MACE-MPA-0 (machine-learned potential) run on Hf2CN (space group Pmmn) finished: average volume per atom = 12.0 Å³ per atom